Simulation summary

r2SCAN+rVV10 gives K4GeP4S12 [C2/c, monoclinic] a mean Bader basin volume (K) of 21.9 Å³, a mean Bader basin volume (Ge) of 12.6 Å³, a mean Bader basin volume (P) of 10.9 Å³ and a mean Bader basin volume (S) of 32.3 Å³.
DFT-r2SCAN predicts that Y8CuIn3 [P63mc] has a mean Bader basin volume (Y) of 20.4 Å³, a mean Bader basin volume (Cu) of 36.2 Å³ and a mean Bader basin volume (In) of 44.4 Å³.
DFT-r2SCAN gives Sc11Pd4In9 intermetallic [Cmmm, orthorhombic] a mean Bader basin volume (Sc) of 12.5 Å³, a mean Bader basin volume (Pd) of 24.9 Å³ and a mean Bader basin volume (In) of 29.4 Å³.
r2SCAN+rVV10 gives C9H8INO2S [P-1, triclinic] a mean Bader basin volume (C) of 9.1 Å³, a mean Bader basin volume (H) of 6.8 Å³, a mean Bader basin volume (O) of 15.4 Å³, a mean Bader basin volume (N) of 22.1 Å³, a mean Bader basin volume (S) of 23.0 Å³ and a mean Bader basin volume (I) of 42.5 Å³.
DFT-r2SCAN gives the gold antimonide Au2Sb [C2/m, monoclinic] a mean Bader basin volume (Au) of 21.8 Å³ and a mean Bader basin volume (Sb) of 22.2 Å³.
DFT-r2SCAN predicts that YCu3Au2 intermetallic [P6/mmm, hexagonal] has a mean Bader basin volume (Y) of 15.7 Å³, a mean Bader basin volume (Cu) of 14.5 Å³ and a mean Bader basin volume (Au) of 20.8 Å³.
r2SCAN+rVV10 predicts that the titanium tin sulfide Ti3Sn5S12 [Pm, monoclinic] has a mean Bader basin volume (Ti) of 9.0 Å³, a mean Bader basin volume (Sn) of 21.2 Å³ and a mean Bader basin volume (S) of 25.7 Å³.
r2SCAN+U gives the cesium potassium tungsten fluoride CsKWF6 [P-31c, trigonal] a mean Bader basin volume (Cs) of 38.0 Å³, a mean Bader basin volume (K) of 20.1 Å³, a mean Bader basin volume (W) of 11.4 Å³ and a mean Bader basin volume (F) of 17.5 Å³.
r2SCAN+rVV10 predicts that C7H6O4S3 [P21/c, monoclinic] has a mean Bader basin volume (C) of 8.4 Å³, a mean Bader basin volume (H) of 6.0 Å³, a mean Bader basin volume (O) of 15.5 Å³ and a mean Bader basin volume (S) of 25.0 Å³.
r2SCAN+rVV10 predicts that TlInCl2 [Amm2] has a mean Bader basin volume (Tl) of 28.9 Å³, a mean Bader basin volume (In) of 26.9 Å³ and a mean Bader basin volume (Cl) of 29.9 Å³.
DFT-r2SCAN predicts that Y2Cu2Ga intermetallic [Immm, orthorhombic] has a mean Bader basin volume (Y) of 16.9 Å³, a mean Bader basin volume (Cu) of 20.2 Å³ and a mean Bader basin volume (Ga) of 23.6 Å³.
r2SCAN+rVV10 gives C30H14CuF8O4 [P-1] a mean Bader basin volume (Cu) of 12.9 Å³, a mean Bader basin volume (H) of 6.3 Å³, a mean Bader basin volume (C) of 9.7 Å³, a mean Bader basin volume (O) of 14.8 Å³ and a mean Bader basin volume (F) of 15.4 Å³.